{"formula": "MgLu2S4", "sg": "I41/amd", "case": "Au substituting for Mg, 1 in 4", "xc": "rSCAN", "calculated largest eigenvalue gap in the neighborhood of the Fermi level [eV]": 1.694, "calculated gap between the highest occupied and lowest unoccupied levels [eV]": 0.000}
{"formula": "AlPS₄", "sg": "I222, orthorhombic", "case": "I on the S site (IS), 25% I substitution", "xc": "LDA", "calculated largest eigenvalue gap in the neighborhood of the Fermi level [eV]": 1.564, "calculated gap between the highest occupied and lowest unoccupied levels [eV]": 0.000}
{"formula": "buetschliite (CaK₂C₂O₆)", "case": "Sr on the K site (SrK), 25% Sr substitution", "xc": "HSE06@PBE", "calculated largest eigenvalue gap in the neighborhood of the Fermi level [eV]": 3.232, "calculated gap between the highest occupied and lowest unoccupied levels [eV]": 1.809, "total spin moment ms of the cell [μ_B]": 1, "highest spin moment of any atom [μ_B]": 0.108}
{"formula": "rutile TiO2", "sg": "P42/mnm", "case": "Ta substituting for Ti, under -1% of biaxial strain in the (001) plane, 25% Ta", "observed": "undoped TiO2 (rutile, P42/mnm): band gap 3.02 eV (direct)", "xc": "HSE06", "calculated largest eigenvalue gap in the neighborhood of the Fermi level [eV]": 2.997, "calculated gap between the highest occupied and lowest unoccupied levels [eV]": 0.000, "total spin moment ms of the cell [μ_B]": 1, "highest spin moment of any atom [μ_B]": 0.384}
{"formula": "YPb2TaO6", "sg": "Amm2", "xc": "HSE06@PBE", "calculated largest eigenvalue gap in the neighborhood of the Fermi level [eV]": 3.812, "calculated gap between the highest occupied and lowest unoccupied levels [eV]": 3.812}
{"formula": "GeBi₂Sb₂Te₇", "sg": "P3m1, trigonal", "case": "As on the Te site (AsTe) (site 5 of 7), sublattice concentration 1/21", "xc": "optB88-vdW", "calculated largest eigenvalue gap in the neighborhood of the Fermi level [eV]": 0.362, "calculated gap between the highest occupied and lowest unoccupied levels [eV]": 0.000}
{"formula": "α-Ge₃N₄", "case": "O on the N site (ON) (site 3 of 4), sublattice concentration 1/16", "xc": "AM05", "calculated largest eigenvalue gap in the neighborhood of the Fermi level [eV]": 1.667, "calculated gap between the highest occupied and lowest unoccupied levels [eV]": 0.000}
{"formula": "TiSiO₄", "sg": "C2, monoclinic", "case": "N on the O site (NO) (site 5 of 5), 12.5% N substitution", "xc": "HSE06", "calculated largest eigenvalue gap in the neighborhood of the Fermi level [eV]": 2.162, "calculated gap between the highest occupied and lowest unoccupied levels [eV]": 1.437, "total spin moment ms of the cell [μ_B]": 1, "highest spin moment of any atom [μ_B]": 0.576}
{"formula": "InAl₃N₄", "sg": "Pm3̄m, cubic", "case": "neutral Al on the In site (AlIn), supercell of 32 atoms", "xc": "HSE06", "calculated largest eigenvalue gap in the neighborhood of the Fermi level [eV]": 3.366, "calculated gap between the highest occupied and lowest unoccupied levels [eV]": 3.366}
{"formula": "Nb₂LiNaO₆", "sg": "R3, rhombohedral", "case": "neutral Li on the Na site (LiNa), supercell of 40 atoms", "xc": "HSE06@PBE", "calculated largest eigenvalue gap in the neighborhood of the Fermi level [eV]": 5.123, "calculated gap between the highest occupied and lowest unoccupied levels [eV]": 5.123}
{"formula": "AlGa₂As₃", "sg": "Imm2, orthorhombic", "case": "+0.75% biaxial strain in the (001) plane", "xc": "HSE06@PBE", "calculated largest eigenvalue gap in the neighborhood of the Fermi level [eV]": 1.589, "calculated gap between the highest occupied and lowest unoccupied levels [eV]": 1.589}
{"formula": "CuPt-ordered Ga₂PAs", "case": "neutral As on the Ga site (AsGa) (next to 3 As and 1 P), supercell of 28 atoms", "observed": "undoped GaP0.5As0.5 (alloy, F-43m): band gap 2.05 eV", "xc": "PW91", "calculated largest eigenvalue gap in the neighborhood of the Fermi level [eV]": 0.304, "calculated gap between the highest occupied and lowest unoccupied levels [eV]": 0.120}
{"formula": "In3Al3PAs5", "sg": "P3m1", "xc": "PBE", "calculated largest eigenvalue gap in the neighborhood of the Fermi level [eV]": 0.494, "calculated gap between the highest occupied and lowest unoccupied levels [eV]": 0.494}
{"formula": "WMoO6", "sg": "P21/m", "case": "N substituting for O (site 2 of 6), 8.33% N", "xc": "rev-vdW-DF2", "calculated largest eigenvalue gap in the neighborhood of the Fermi level [eV]": 0.309, "calculated gap between the highest occupied and lowest unoccupied levels [eV]": 0.000}
{"formula": "Al₂Ga₂PAs₃", "sg": "P1, triclinic", "case": "neutral As monovacancy (VAs) (site 3 of 3), supercell of 32 atoms", "xc": "PBE", "remark": "doubtful: the moment doesn't fit the electron count, so bands are partly filled on this k-mesh", "calculated largest eigenvalue gap in the neighborhood of the Fermi level [eV]": 0.790, "calculated gap between the highest occupied and lowest unoccupied levels [eV]": 0.000}
{"formula": "AlB₂N₃", "sg": "Imm2, orthorhombic", "case": "S on the N site (SN) (4-fold site), sublattice concentration 1/15", "xc": "PBE", "calculated largest eigenvalue gap in the neighborhood of the Fermi level [eV]": 2.260, "calculated gap between the highest occupied and lowest unoccupied levels [eV]": 0.000}